Calculated properties

crystal & case & theory & remark & ¹⁷O quadrupole coupling constant (C_Q) [MHz] \\
\hline
amorphous InGaZnO4 quenched at 270 K/ps & O atom (bonded to 1 In, 1 Ga and 1 Zn at 1.83 to 2.18 Å), pristine, quenched model 3 & HSE06 on r2SCAN geometries & such values missed their lab check; a learned potential made the glass & -4.56 \\